Simulation summary

Ge1 Si1 W1 [Cmcm, No. 63], under uniaxial strain of +1.6% in the [100] direction, other dimensions fixed by WC (remark: doubtful) -> density of states within about 0.2 eV of the Fermi energy 0.152 states/eV per atom
Co1 Pb2 S6 W1 [Fm-3m, No. 225], pressurized to 8 GPa by PBE -> volume 18.9 Å³/atom
In1 N2 Sc1 [P4/mmm, No. 123] by PBEsol -> effective mass of electrons 0.11 m_e
RbCoF3 [Pm-3m] by PBE -> magnetic moment 0.00 μB/atom
Ga1 O4 Tl1 Zn1 [R3m, No. 160], +1.5% isotropic strain within the (10-10) plane by PBE+D4 -> calculated direct band gap 0.366 eV
Ba2 Hf1 O6 Pb1 [P4/mmm, No. 123] by r2SCAN (remark: doubtful) -> directionally averaged hole effective mass (harmonic mean) 1.244 m_e
Hg4 Sb1 [R-3m, No. 166] by PBEsol -> density of states within about 0.2 eV of the Fermi energy 0.373 states/eV per atom
C4 Hf1 Si3 [P3m1, No. 156], pressurized to 6 GPa by PBE -> directionally averaged hole effective mass (harmonic mean) 0.380 m_e
Ga3 In3 S2 Se4 [Cm, No. 8] by GLLB-SC -> effective mass of electrons 0.17 m_e
Al1 Ga1 In1 Sb3 [P3m1, No. 156], uniaxially strained by +3.6% along [11-20] by PBE -> volume 33.2 Å³/atom
ScNiSb [F-43m], on the lattice of LuNiSb by PBEsol -> calculated direct band gap 1.139 eV
InCuGa2O4 [P-6m2] by PBE (remark: without LO-TO splitting) -> highest phonon wavenumber at q = 0 (without LO–TO splitting) 674 cm^-1
Al2 In1 N4 Sc1 [I-4, No. 82], uniaxially strained by +1.2% along [001] by r2SCAN -> volume 12.5 Å³/atom
InTe [I4/mcm], +3% biaxial strain in the (001) plane by SevenNet-l3i5 (machine-learned potential) (remark: without LO-TO splitting) -> highest phonon wavenumber at q = 0 (without LO–TO splitting) 163 cm^-1
defect chalcopyrite ZnGa2S4 [I-4] by PBE -> volume 21.8 Å³/atom
Au1 Co1 Si2 [Pmn2_1, No. 31], uniaxially strained by -3.6% along [100] by PBE -> volume 14.2 Å³/atom